Computed values

* hexagonal SnTi2 [P6_3/mmc], at 10 GPa: SCAN (remark: doubtful) mean density of states in a window of roughly ±0.2 eV centred on E_F 0.374 states/eV per atom
* tetragonal WSi2 [I4/mmm], +2.4% uniaxial strain along [110]: PBEsol mean density of states in a window of roughly ±0.2 eV centred on E_F 0.085 states/eV per atom, E_strained − E_unstrained 10.74 meV per atom, σ (uniaxial, tension positive) 10.47 GPa
* tetragonal TiHf2N3 [I4/mmm], +4.5% shear strain between [110] and [001]: PBE mean density of states in a window of roughly ±0.2 eV centred on E_F 0.335 states/eV per atom, E_strained − E_unstrained 8.829 meV per atom, shear stress σ_s 5.532 GPa
* tetragonal SbNbO4 [P4/mmm]: r2SCAN (remark: doubtful) mean density of states in a window of roughly ±0.2 eV centred on E_F 0.285 states/eV per atom
* cubic AlGaAu [F-43m], +4.5% biaxial strain in the (001) plane, other dimensions held: PBE mean density of states in a window of roughly ±0.2 eV centred on E_F 0.331 states/eV per atom, avg. Fermi velocity v_F 10.11 10⁵ m/s
* VSSe [P-6m2], +2% biaxial strain in the (0001) plane: LDA (VWN) mean density of states in a window of roughly ±0.2 eV centred on E_F 0.868 states/eV per atom, near-E_F spin polarization -16.63 %, highest spin magnetic moment among all atomic sites 0.439 μ_B
* cubic zirconium [Fm-3m]: PBE mean density of states in a window of roughly ±0.2 eV centred on E_F 1.521 states/eV per atom, avg. Fermi velocity v_F 4.771 10⁵ m/s
* orthorhombic Zn5Pt3 [Pmm2], +0.75% biaxial strain in the (001) plane: optB88-vdW mean density of states in a window of roughly ±0.2 eV centred on E_F 0.333 states/eV per atom
* orthorhombic Al6TaTi [Cmmm], +1.5% biaxial strain in the (001) plane: r2SCAN mean density of states in a window of roughly ±0.2 eV centred on E_F 0.268 states/eV per atom
* orthorhombic ordered Ga0.5Al0.5 [Cmmm]: PBE mean density of states in a window of roughly ±0.2 eV centred on E_F 0.390 states/eV per atom
* tetragonal Zr2CP [P4/mmm]: r2SCAN mean density of states in a window of roughly ±0.2 eV centred on E_F 0.304 states/eV per atom, avg. Fermi velocity v_F 7.494 10⁵ m/s, shear modulus (VRH average) 119.0 GPa, E_VRH 290.7 GPa, elastic stiffness constant C11 327.1 GPa, elastic stiffness constant C12 127.8 GPa
* trigonal ZrCr3CN3 [P3m1], on the lattice of Cr3RuCN3: PBE mean density of states in a window of roughly ±0.2 eV centred on E_F 0.665 states/eV per atom